At the GW (G0W0 from r²SCAN) level, MgCdHg2Se4 (space group I-42m) shows a computed minimum direct band gap of 1.097 eV.

At the hybrid DFT (HSE06) level, tetragonal MoCo4Al3 (space group P4/mmm) shows a formation energy per atom of -0.37 eV atom⁻¹.

According to DFT-PBEsol, orthorhombic RbSc2Cl7 (space group Cmmm) has a mean atomic volume of 25.7 Å³ per atom.

According to DFT-PBEsol, CaCdO2 (space group R-3m) has a frequency of the lowest Γ-point optical mode (negative values denote imaginary frequencies) of 130.0 1/cm, a direction-averaged optical dielectric constant of 4.758, a directionally averaged long-wavelength refractive index of 2.181 and an optical anisotropy Δn (ne − no) of -0.045.

At the CHGNet 0.3.0 (machine-learned potential) level, monoclinic wolframite ScNbO4 (+1% biaxial strain in the (001) plane) shows a strain energy per atom of 1.560 meV per atom and an average in-plane normal stress (+ tensile, − compressive) of 2.009 GPa.

According to rVV10, monoclinic BaSrAu (space group P2/m) (remark: doubtful: it includes the strain energy of another functional's geometry) has a mixing energy relative to Ba2Au and Sr2Au in the P-3m1 structure of 2.539 meV per atom.

According to TASK, Cd2Zn3Te5 (space group R3m) has a me* of 0.14 m_e.

At the DFT (r2SCAN) level, tetragonal Lu2GaAl2N5 (space group I-4m2) shows a mh* (harmonic average over directions) of 1.254 m_e.

At the DFT (r2SCAN) level, Na2MgGeTe4 (space group I-4) (remark: doubtful: it relaxed to a cell whose proportions differ from the given one's by over 8%) shows a computed band gap of 1.40 eV.

According to hybrid DFT (HSE06), cubic TaMnIrAl (space group F-43m) (+1.5% uniaxial strain along [111]) has a computed minimum direct band gap of 1.418 eV, a strain energy per atom of 3.954 meV per atom and a uniaxial stress (tension positive) of 5.949 GPa.

According to HSEsol, cristobalite-type PNO (space group I212121) has a computed band gap of 6.75 eV.

At the hybrid DFT (HSE06) level, HfSi2C3 (space group P3m1) shows a computed minimum direct band gap of 1.834 eV and a mh* (harmonic average over directions) of 0.528 m_e.

At the OFR2 level, rhombohedral Nb2WB6 (space group R-3m) (remark: doubtful: the cell and its end members may not have kept one structure) shows a mixing energy relative to NbB2 and WB2 in the P6/mmm structure of -3.978 meV per atom.

According to hybrid DFT (HSE06), monoclinic Ga2B2N2SbAs (space group Cm) has a mean atomic volume of 13.8 Å³ per atom.

At the MACE-MPA-0 (machine-learned potential) level, Sc6Ga2O (space group Fm-3m) shows a vL (polycrystal) of 5.803 km/s, a speed of sound (shear waves, polycrystal) of 3.365 km/s and a θD^el of 418.4 K.

According to DFT-PBEsol, cubic Sr3AuN (space group Pm-3m) has a computed band gap of 0.00 eV.